Calculated properties

[r2SCAN+rVV10] TiPb15O17 (space group Pmm2): exfoliation energy per unit area = 29.5 meV/Å^2, E_exf = 112 meV per atom, E_exf (unrelaxed layer) = 36.7 meV/Å^2
[r2SCAN+U+rVV10] TiCl3 (space group P3_1): exfoliation energy per unit area = 11.6 meV/Å^2, E_exf = 48 meV per atom, monolayer E_vac − E_VBM = 6.71 eV, electron affinity of the monolayer = 4.78 eV
[r2SCAN+rVV10] C12H12CaN2O8 (space group P2_1/c): exfoliation energy per unit area = 28.7 meV/Å^2, E_exf = 35 meV per atom, E_exf (unrelaxed layer) = 35.9 meV/Å^2, monolayer E_vac − E_VBM = 6.08 eV
[r2SCAN+rVV10] AuGeTe (space group Pmn21): exfoliation energy per unit area = 23.4 meV/Å^2, E_exf = 71 meV per atom, density of states D(EF) of the free-standing layer = 0.29 per eV per atom, work function of the layer = 4.74 eV, overall nucleus-to-nucleus thickness of the 2D sheet = 5.75 Å